{"formula": "AlNi₄La₂P₃", "sg": "P-4m2, tetragonal", "xc": "HSE06", "DOS near E_F (about ±0.4 eV) [states/eV per atom]": 0.371}
{"formula": "TaHf₂S₃Te₃", "case": "Sb-for-Te substitution (Sb_{Te}) (site 2 of 3) in a sheet, sublattice concentration 1/9", "xc": "r2SCAN+D3(BJ)", "work function [eV]": 4.72}
{"formula": "ordered RhGa₀.₂₅Al₀.₇₅", "sg": "P4/mmm, tetragonal", "xc": "r2SCAN", "atomic volume [Å3/atom]": 13.3}
{"formula": "Cd₇S₂Se₃Te₂", "sg": "Cm, monoclinic", "xc": "r2SCAN+D4", "theoretical largest E_g near the Fermi energy [eV]": 0.391, "theoretical E_LUMO − E_HOMO [eV]": 0.391}
{"formula": "Ti3Ni4", "sg": "R-3", "case": "Be substituting for Ni (14-fold site), 1 in 16", "xc": "PBEsol", "ΔE_sub [eV]": 0.52}
{"formula": "Sc2Ag2SnS6", "sg": "C2/m", "xc": "PBEsol", "atomic volume [Å3/atom]": 20.1}
{"formula": "TlLi₂AsI₆", "sg": "R-3, rhombohedral", "case": "(11-20) surface plane, 10.8 Å thick film", "xc": "MS2", "remark": "doubtful: it includes the strain energy of another functional's geometry", "γ_surf [J/m^2]": 0.13}
{"formula": "AuBa₂O₂I", "sg": "R-3m, rhombohedral", "case": "neutral I antisite on the Au site (I_{Au}), 24-atom cell, μ_i = μ_i(pure element)", "xc": "r2SCAN", "ΔE_f [eV]": -0.44}
{"formula": "ordered SnS₁.₂Se₀.₈", "sg": "P3m1, trigonal", "case": "neutral S vacancy (V_{S}) (site 2 of 6), 45-atom cell, μ_i = μ_i(pure element)", "xc": "r2SCAN+D3(BJ)", "ΔE_f [eV]": 1.76}
{"formula": "GaCuBeSe₃", "sg": "Cm, monoclinic", "xc": "PBEsol", "bulk modulus [GPa]": 74}
{"formula": "Fe2Co3Ge", "sg": "P-3m1", "case": "(10-10) surface, 10.3 Å film", "xc": "r2SCAN", "γ_surf [J/m^2]": 2.43}
{"formula": "La₅Mg₄Ca", "sg": "P4/mmm, tetragonal", "case": "(110) surface plane, 11.1 Å thick film", "xc": "HSE06", "theoretical band-gap energy [eV]": 0.00}